Calculated properties

Cu₇Si [Fm3̄m, no. 225], uniaxial [110] strain of +1%, laterally clamped
functional: DFT-r2SCAN
remark: without LO-TO splitting
highest zone-center phonon: 283 cm⁻¹

La₂Rh₂AlSi [P4mm, no. 99]
functional: DFT-PBEsol
remark: without LO-TO splitting
highest zone-center phonon: 333 cm⁻¹

La₂PtSe [R3̄m, no. 166]
functional: rev-vdW-DF2
remark: without LO-TO splitting
highest zone-center phonon: 150 cm⁻¹

KPdO₆Br [P312, no. 149]
functional: SevenNet-0+D3(BJ) (machine-learned potential)
remark: without LO-TO splitting
highest zone-center phonon: 624 cm⁻¹

Sc₂TiSiC [P4/mmm, no. 123]
functional: MACE-MPA-0 (machine-learned potential)
remark: without LO-TO splitting
highest zone-center phonon: 478 cm⁻¹

MgCd₂S₂Se [Imm2, no. 44], under 1 GPa pressure
functional: DFT-HSE06
remark: without LO-TO splitting
highest zone-center phonon: 340 cm⁻¹

FeAlGe [P4/nmm], +4.5% shear strain between [110] and [001]
functional: DFT-r2SCAN
remark: without LO-TO splitting
highest zone-center phonon: 370 cm⁻¹

CdZnIn4O8 [R3m], +0.8% biaxial strain in the (0001) plane
functional: DFT-HSE06
remark: without LO-TO splitting
highest zone-center phonon: 635 cm⁻¹

Hg2Zn3Se4Te [R3m], at 2 GPa
functional: DFT-r2SCAN
remark: without LO-TO splitting
highest zone-center phonon: 240 cm⁻¹

Y₂CoPtC [P4/mmm, no. 123]
functional: DFT-HSE06
remark: without LO-TO splitting
highest zone-center phonon: 823 cm⁻¹

PbZnSe2 [I-42d]
functional: PET-OMAD-S (machine-learned potential)
remark: doubtful: it relaxed to a cell whose proportions differ from the given one's by over 8%; without LO-TO splitting
highest zone-center phonon: 224 cm⁻¹

Mg3Zn2O5 [C2/m], -0.75% biaxial strain in the (010) plane
functional: DFT-r2SCAN
remark: without LO-TO splitting
highest zone-center phonon: 581 cm⁻¹